Computed values

Mg7In2Ga2 (C2/m) / r2SCAN meta-GGA (remark: doubtful: it includes the strain energy of another functional's geometry) / ΔE_f: -0.08 eV per atom
NbVFe2 (P4/mmm) / DFT (PBEsol) / longitudinal wave speed c_L in a polycrystal: 6.490 km/s / shear sound speed (polycrystalline): 3.202 km/s / Debye temperature Θ_D from the average sound velocity: 461.6 K
(110) La2Rh2Ga surface (Cmce), film 5.1 angstroms in thickness / DFT (PBEsol) / surface energy σ: 1.19 J m⁻²
YZn2Ge2 (Cmcm) / HSE06 hybrid DFT (remark: doubtful: it includes the strain energy of another functional's geometry) / ΔE_f: -0.41 eV per atom
(100) LaPtAuAl2 surface (P4/nmm), film 4.4 angstroms in thickness / r2SCAN+SOC / work function: 3.27 eV
Fe2GaSi (P4/mmm), Al-for-Fe substitution (AlFe), site fraction 1/16 / BEEF-vdW / electronic DOS in a window of about ±0.4 eV centered on the Fermi energy: 0.733 states/eV per atom / largest single-site spin moment (m_max): 0.002 Bohr magnetons
thallium astatide (TlAt) (Fm-3m) / DFT (PBEsol) / theoretical largest energy gap near the Fermi level: 1.300 eV / theoretical energy separation between the highest filled and lowest empty states: 1.300 eV
Sb4In2Se7SCl2 (P1) / DFT (PBEsol) / density ρ: 5.862 g/cm^3 / average nearest-neighbor distance: 2.749 Å / unit-cell parameter a: 6.619 Å / lattice parameter b: 7.941 Å / lattice parameter c: 8.437 Å / mean nearest-neighbour (NN) distance of selenium for a coordination number of 3: 2.743 Å
La2ScTe2S2 (I4/mmm), neutral Te antisite on the S site (TeS), 35-site supercell / r2SCAN meta-GGA / largest displacement magnitude among host-lattice atoms: 0.206 Å
HfPtGe (P31m), Ir-for-Pt substitution (IrPt), site fraction 1/9 / r2SCAN meta-GGA / lattice parameter c: 3.887 Å / ΔV_atom/V_atom: -0.108 %
WPO5 (C2/c) / WC / electronic DOS in a window of about ±0.4 eV centered on the Fermi energy: 0.404 states/eV per atom
RhAgF6 (R-3), Bi-for-Ag substitution (BiAg), site fraction 1/4 / DFT (PBEsol) / electronic DOS in a window of about ±0.4 eV centered on the Fermi energy: 0.628 states/eV per atom / spin polarisation near the Fermi level: -44.78 % / total spin magnetic moment of the cell: 5.993 Bohr magnetons / largest single-site spin moment (m_max): 0.794 Bohr magnetons
Ag6Cu (R-3) / DFT (PBEsol) / bulk modulus B_0: 123 GPa
Sc5NiAg4, film, in (110) orientation,, ~9 Å thick, indexed on the ordered crystal's axes / rev-vdW-DF2 / theoretical VBM–CBM gap: 0.00 eV
CaMgAgGa (F-43m), (110) surface, 12.2 Å film / vdW-DF3-opt2 / work function: 3.60 eV
NbB3 (C2/c), Ta-for-Nb substitution (TaNb), doped with 25% tantalum / DFT (PBEsol) / electronic DOS in a window of about ±0.4 eV centered on the Fermi energy: 0.236 states/eV per atom
Ta3Nb2Pt (Cmmm) / r2SCAN meta-GGA / ΔE_f: -0.28 eV per atom
PtPdIn (C2/m) / PET-OMat-S (machine-learned potential) (remark: without LO-TO splitting) / top zone-centre optical mode: 177 1/cm
ScSbSeTe2, As-for-Se substitution (AsSe) in a sheet, site fraction 1/4 / r2SCAN meta-GGA (remark: doubtful) / work function: 5.37 eV
PtZn2Al (P63/mmc), Ge substituting for Al, 1 in 8 / GAM / energy of substitution: 0.10 eV
CaMgP2Se6 (R3), atomically thin sheet, number of layers: 1 / MGGAC / E_vac − E_CBM: 3.87 eV
BaCa6 (R-3) / DFT (PBEsol) / mean atomic volume: 42.4 Å³/atom
AgCuNiSn (Ama2), (100) surface, 8.7 Å film / HSEsol (remark: doubtful: it includes the strain energy of another functional's geometry) / surface energy σ: 1.19 J m⁻²
TaAg2 (P6/mmm) / r2SCAN+D3(BJ)+SOC / theoretical VBM–CBM gap: 0.00 eV
(110) HfTiMoCo surface (F-43m), film 4.4 angstroms in thickness / HSE06 hybrid DFT / theoretical VBM–CBM gap: 0.00 eV
Fe3Ge (Fm-3m), Ag substituting for Ge, 1 in 8 / PET-OMat-S (machine-learned potential) / energy of substitution: 2.19 eV
Au4Ag (C2/m) / r2SCAN+SOC / theoretical VBM–CBM gap: 0.00 eV
(001) tetragonal scheelite lutetium niobate surface, film 8.1 angstroms in thickness / MS1 / E_vac − E_CBM: 3.41 eV
ScPt6Zn (P4/mmm) / r2SCAN+SOC / electronic DOS in a window of about ±0.4 eV centered on the Fermi energy: 0.659 states/eV per atom
Ga4Al4NP7 (P1), Hg-for-Ga substitution (HgGa) (site 3 of 4), site fraction 1/8 / DFT-LDA / theoretical largest energy gap near the Fermi level: 0.834 eV / theoretical energy separation between the highest filled and lowest empty states: 0.000 eV
(010) Cd4ZnS3Se2 surface (Cm), film 4.1 angstroms in thickness / DFT (PBEsol) / E_vac − E_CBM: 3.78 eV
Ti10Sn7 (P-31m), (11-20) surface, 8.1 Å film / DFT (PBEsol) / work function: 4.08 eV